compound; space group; case; theory; remark; result; measured
double perovskite NbScBa2O6; Fm-3m; Hf-for-Nb substitution, 1-in-4 replacement; TPSS; doubtful; "net spin magnetic moment per cell 0.334 μ_B; largest single-site spin moment (m_max) 0.027 μ_B"; -
NiFe; R-3m; (10-10) surface, 5.0 Å film; DFT-PBEsol; -; "average nearest-neighbor distance ⟨d_NN⟩ 2.414 Å; z_max − z_min of the slab's atomic positions 4.147 Å; minimum nearest-neighbour distance 2.391 Å"; -
GaInBAs3; P3m1; (11-20) slab, slab thickness = 3.9 Å; DFT-PBE; -; specific surface energy 0.20 J/m2; -
pyrite-type PdSe2; -; (001) slab, slab thickness = 12.5 Å; DFT-PBEsol; doubtful: it includes the strain energy of another functional's geometry; specific surface energy 0.47 J/m2; -
SnLi8O6; R-3; Pb-for-Li substitution (3-fold site), 12.5% Pb substitution; DFT-PBE; -; "net spin magnetic moment per cell 1 μ_B; largest single-site spin moment (m_max) 0.394 μ_B"; -
Al2GaScP4; P4/mmm; neutral Ga-on-Sc antisite, (001)-oriented, in-plane biaxial strain of +3%, supercell size 32 atoms; DFT (r2SCAN); -; "mean radial shift ⟨Δr⟩ of the defect's first neighbours (negative if inward) -0.063 Å; greatest distance moved by any host atom 0.143 Å"; -
rock salt PbS; -; (001) slab, slab thickness = 8.9 Å; HSE06@PBE; -; electron affinity (EA) 3.34 eV; PbS (Fm-3m): electron affinity 4.6 eV (300 K)
TaSiC2; P63mc; -; DFT-PBEsol; -; DOS within ~0.4 eV of E_F 0.357 states/eV per atom; -
phenacite-type Ge3N4; -; (0001) slab, slab thickness = 4.7 Å; PBE0@PBE; -; VBM depth below vacuum 7.32 eV; -
CuCoO4; Cmmm; (100) slab, slab thickness = 9.1 Å; revPBE; doubtful; E_vac − E_F 7.14 eV; -
TaTiSi4; Amm2; (010) slab, slab thickness = 7.1 Å; DFT-PBEsol; -; E_vac − E_F 4.73 eV; -
WNbCN; Pmma; -; DFT-PBE; -; DOS within ~0.4 eV of E_F 0.248 states/eV per atom; -
BiInNi2; Pmn21; (100) slab, slab thickness = 4.0 Å; DFT-PBEsol; -; E_vac − E_F 4.07 eV; -
Cu2NiSn; Cmcm; (001) surface, 4.3 Å film; DFT (r2SCAN); doubtful: it includes the strain energy of another functional's geometry; specific surface energy 1.18 J/m2; -
AlGa2P3; I-4m2; (100) slab, slab thickness = 7.7 Å; HSE06@PBE; -; computed band gap E_g 2.00 eV; -
Ba2S3; I41md; (110) slab, slab thickness = 8.6 Å; DFT-PBE; -; "average nearest-neighbor distance ⟨d_NN⟩ 2.675 Å; z_max − z_min of the slab's atomic positions 6.962 Å; minimum nearest-neighbour distance 2.104 Å"; -